Calculated properties

Compound, Symmetry, System, Theory, Result
InLi5N2Te, P4/mmm, -, DFT (LDA), crystallographic density Dx 3.598 g/cm3; average nearest-neighbor distance 2.109 Å; lattice parameter along the a axis 4.231 Å; lattice parameter c 7.869 Å; average distance from the In site to its 2 nearest neighbors 2.108 Å
ScCu2PS2, I4/mmm, -2% uniaxial strain along [100], DFT-PBEsol, lattice parameter c 15.88 Å; crystallographic density Dx 4.197 g/cm3; average nearest-neighbor distance 2.384 Å; shortest S–X distance (X in the first shell) 2.286 Å; longest S–neighbour distance in the first coordination sphere 2.588 Å